At the DFT-PBEsol level, InTa4Se4S4 (space group F-43m, no. 216) shows an electronic DOS in a window of about ±0.4 eV centered on the Fermi energy of 0.546 states/eV per atom.
According to DFT-PBEsol, Cu substituting for Rh (site 2 of 2) in VRh6Al (space group P4/mmm) (1 in 24) has an electronic DOS in a window of about ±0.4 eV centered on the Fermi energy of 0.825 states/eV per atom.
According to r2SCAN+rVV10+SOC, IrNb2Ta2 (space group Fmmm, no. 69) has an electronic DOS in a window of about ±0.4 eV centered on the Fermi energy of 0.648 states/eV per atom.
According to rev-vdW-DF2, Be substituting for Al in B2 RuAl (space group Pm-3m) (6.25% Be) has an electronic DOS in a window of about ±0.4 eV centered on the Fermi energy of 0.776 states/eV per atom.
At the WC level, a molybdenum-on-vanadium substitution (Mo_{V}) in WV2B6 (space group P6/mmm, no. 191) (1 in 6) shows an electronic DOS in a window of about ±0.4 eV centered on the Fermi energy of 0.478 states/eV per atom.
At the r2SCAN+D3(BJ) level, BaPt2P (space group Fddd) shows an electronic DOS in a window of about ±0.4 eV centered on the Fermi energy of 0.331 states/eV per atom.
At the DFT-HSE06 level, As substituting for Nb in Nb (space group Im-3m) (12.5% As) shows an electronic DOS in a window of about ±0.4 eV centered on the Fermi energy of 0.528 states/eV per atom.
At the DFT-HSE06 level, a neutral Ir vacancy (next to 12 Ir) in Ir7Rh (space group Fm-3m) (32-atom cell) shows an electronic DOS in a window of about ±0.4 eV centered on the Fermi energy of 0.733 states/eV per atom.
According to MVS, Ag2Au9Pd (space group P4/mmm, no. 123) has an electronic DOS in a window of about ±0.4 eV centered on the Fermi energy of 0.262 states/eV per atom.
According to DFT-r2SCAN, a neutral Ta vacancy (site 2 of 2) in PtSnTa2Se8 (space group P3m1) (36-atom cell) has an electronic DOS in a window of about ±0.4 eV centered on the Fermi energy of 0.314 states/eV per atom.
According to optB86b-vdW, CaZrN2 (space group Imma) has an electronic DOS in a window of about ±0.4 eV centered on the Fermi energy of 0.132 states/eV per atom.
At the DFT-PBEsol level, a neutral molybdenum-site vacancy (V_{Mo}) in Mo4TaSi3 (space group C2/c, no. 15) (32-atom cell) shows an electronic DOS in a window of about ±0.4 eV centered on the Fermi energy of 0.626 states/eV per atom.
According to DFT-r2SCAN, a palladium-on-copper substitution (Pd_{Cu}) in Cu4RhTa (space group F-43m, no. 216) (25% Pd) has an electronic DOS in a window of about ±0.4 eV centered on the Fermi energy of 0.530 states/eV per atom.
According to DFT-r2SCAN, Cu3MoSe4 (space group P-43m, no. 215) has an electronic DOS in a window of about ±0.4 eV centered on the Fermi energy of 0.724 states/eV per atom.
According to optB86b-vdW, As substituting for Se in MnNi3Se4 (space group P-43m) (1 in 16) (remark: doubtful: the average over energy may be far from the value at the Fermi level itself, and can even change the other way) has an electronic DOS in a window of about ±0.4 eV centered on the Fermi energy of 0.670 states/eV per atom.
According to DFT-PBEsol, CrNb3 (space group Fm-3m, no. 225) has an electronic DOS in a window of about ±0.4 eV centered on the Fermi energy of 1.278 states/eV per atom.